{"compound": "Hf3TiGe7TcF32", "space_group": "P1", "method": "r²SCAN+rVV10", "D_calc [g/cc]": 4.78, "E_hull (compound itself excluded from the hull) [meV atom⁻¹]": 106, "cohesive energy of the solid [eV atom⁻¹]": 4.95}